zinc diffusion in bulk face-centered cubic iridium
functional: RPBE
remark: the same calculation in r2SCAN missed its lab check
activation energy including any defect formation: 3.88 eV

O diffusion along the Σ5 (310)[001] symmetric tilt grain boundary in fcc Au
functional: RPBE
remark: the same calculation in r2SCAN missed its lab check
activation energy including any defect formation (along [001]): 0.30 eV
activation energy including any defect formation (along [1-30]): 0.50 eV
activation energy in the easiest direction minus the bulk's: -0.26 eV
activation energy in the easiest direction minus the bulk's, plus the segregation energy: -0.77 eV

H diffusion along the (11-21)[1-100] symmetric tilt grain boundary in hcp Ru
functional: RPBE
remark: the same calculation in r2SCAN missed its lab check
activation energy including any defect formation (along [1-100]): 0.46 eV
activation energy including any defect formation (along [11-2-6]): 0.46 eV
activation energy in the easiest direction minus the bulk's: -0.04 eV
activation energy in the easiest direction minus the bulk's, plus the segregation energy: -0.03 eV

intragranular diffusion of Be in bulk Rh
functional: GGA-PBEsol
remark: the same calculation in r2SCAN missed its lab check
activation energy including any defect formation: 3.36 eV

intragranular diffusion of B in bulk W
functional: GGA-PBEsol
remark: the same calculation in r2SCAN missed its lab check
activation energy including any defect formation: 1.60 eV

intragranular diffusion of Zr in bulk Cu
functional: r²SCAN
remark: this method missed its lab check
activation energy including any defect formation: 1.56 eV

interfacial diffusion of Ge at the Rh(111)/α-quartz SiO2(0001) coincidence interface with O termination, matched at 13:4 surface cells, rotated by 13.9°, SiO2 strained by -1.5% and -1.5%
functional: GGA-PBEsol
remark: the same calculation in r2SCAN missed its lab check; an idealized interface; metastable, as the host can rebuild around the defect
activation energy including any defect formation (along [-101]): 2.07 eV
activation energy including any defect formation (along [1-21]): 2.07 eV
activation energy in the easiest direction minus the bulk's: -1.38 eV
activation energy in the easiest direction minus the bulk's, plus the segregation energy: -2.10 eV

C diffusion along the coherent interface of Cu(111) with two sheets of h-BN, matched at 1:1 surface cells, rotated by 0°, BN strained by 0.7% and 0.7%
functional: RPBE+D4
remark: the same calculation in r2SCAN missed its lab check; an idealized interface
activation energy including any defect formation (along [-101]): 0.22 eV
activation energy including any defect formation (along [1-21]): 0.22 eV
activation energy in the easiest direction minus the bulk's: -1.01 eV
activation energy in the easiest direction minus the bulk's, plus the segregation energy: -1.35 eV

C diffusion along the Ir(111)/Ti-terminated TiN(111) coincidence interface, matched at 16:13 surface cells, rotated by 13.9°, TiN strained by 0.8% and 0.8%
functional: r²SCAN
remark: this method missed its lab check; an idealized interface; metastable, as the host can rebuild around the defect
activation energy including any defect formation (along [-101]): 2.74 eV
activation energy including any defect formation (along [1-21]): 2.74 eV
activation energy in the easiest direction minus the bulk's: 1.19 eV
activation energy in the easiest direction minus the bulk's, plus the segregation energy: -1.04 eV

N diffusion along the coincidence interface of Rh(111) with β-Si3N4(0001), matched at 25:3 surface cells, rotated by 30°, Si3N4 strained by 2% and 2%
functional: RPBE
remark: the same calculation in r2SCAN missed its lab check; an idealized interface
activation energy including any defect formation (along [-101]): 1.39 eV
activation energy including any defect formation (along [1-21]): 1.39 eV
activation energy in the easiest direction minus the bulk's: 0.26 eV
activation energy in the easiest direction minus the bulk's, plus the segregation energy: -1.02 eV

F diffusion along the Si-terminated 3C-SiC(111)/Rh(111) coincidence interface, matched at 4:3 surface cells, rotated by 30°, SiC strained by 0.7% and 0.7%
functional: r²SCAN
remark: this method missed its lab check; an idealized interface
activation energy including any defect formation (along [-101]): 2.34 eV
activation energy including any defect formation (along [1-21]): 2.34 eV
activation energy in the easiest direction minus the bulk's: -0.12 eV
activation energy in the easiest direction minus the bulk's, plus the segregation energy: -2.41 eV

N diffusion along the Σ7 (321)[-111] symmetric tilt grain boundary in bcc Mo
functional: r²SCAN
remark: this method missed its lab check
activation energy including any defect formation (along [-111]): 0.44 eV
activation energy including any defect formation (along [1-45]): 2.16 eV
activation energy in the easiest direction minus the bulk's: -0.36 eV
activation energy in the easiest direction minus the bulk's, plus the segregation energy: -2.09 eV

H diffusion along the coincidence interface of Cu(111) with Ta-terminated WC-type TaN(0001), matched at 4:3 surface cells, rotated by 30°, TaN strained by -0.6% and -0.6%
functional: r²SCAN
remark: this method missed its lab check; an idealized interface
activation energy including any defect formation (along [-101]): 0.48 eV
activation energy including any defect formation (along [1-21]): 0.48 eV
activation energy in the easiest direction minus the bulk's: 0.12 eV
activation energy in the easiest direction minus the bulk's, plus the segregation energy: -0.50 eV

N diffusion along the coincidence interface of Ru(0001) with β-Si3N4(0001), matched at 25:3 surface cells, rotated by 30°, Si3N4 strained by 2.6% and 2.6%
functional: GGA-PBEsol
remark: the same calculation in r2SCAN missed its lab check; an idealized interface
activation energy including any defect formation (along [2-1-10]): 2.19 eV
activation energy including any defect formation (along [01-10]): 2.19 eV
activation energy in the easiest direction minus the bulk's: 1.13 eV
activation energy in the easiest direction minus the bulk's, plus the segregation energy: -0.91 eV

O diffusion along the coincidence interface of Ru(0001) with TiN(001), matched at 16:11 surface cells, rotated by 4.3°, TiN strained by 3.1% and -0.2%
functional: GGA-PBEsol
remark: the same calculation in r2SCAN missed its lab check; an idealized interface
activation energy including any defect formation (along [2-1-10]): 1.86 eV
activation energy including any defect formation (along [01-10]): 1.86 eV
activation energy in the easiest direction minus the bulk's: 0.82 eV
activation energy in the easiest direction minus the bulk's, plus the segregation energy: -1.44 eV

W diffusion along the coincidence interface of Ru(0001) with Ti(0001), matched at 16:13 surface cells, rotated by 13.9°, Ti strained by 2.2% and 2.2%
functional: RPBE
remark: the same calculation in r2SCAN missed its lab check; an idealized interface; metastable, as the host can rebuild around the defect
activation energy including any defect formation (along [2-1-10]): 3.36 eV
activation energy including any defect formation (along [01-10]): 3.36 eV
activation energy in the easiest direction minus the bulk's: -1.55 eV
activation energy in the easiest direction minus the bulk's, plus the segregation energy: -1.66 eV

Th diffusion along the coincidence interface of Ir(111) with two sheets of graphene, matched at 13:16 surface cells, rotated by 13.9°, graphene strained by -0.5% and -0.5%
functional: rev-vdW-DF2
remark: the same calculation in r2SCAN missed its lab check; an idealized interface
activation energy including any defect formation (along [-101]): 3.35 eV
activation energy including any defect formation (along [1-21]): 3.35 eV
activation energy in the easiest direction minus the bulk's: 0.21 eV
activation energy in the easiest direction minus the bulk's, plus the segregation energy: -4.29 eV

oxygen grain-boundary diffusion along the CSL Σ5 (310)[001] symmetric tilt boundary in face-centred cubic silver
functional: GGA-PBEsol
remark: the same calculation in r2SCAN missed its lab check
activation energy including any defect formation (along [001]): 0.36 eV
activation energy including any defect formation (along [1-30]): 0.72 eV
activation energy in the easiest direction minus the bulk's: -0.12 eV
activation energy in the easiest direction minus the bulk's, plus the segregation energy: -1.02 eV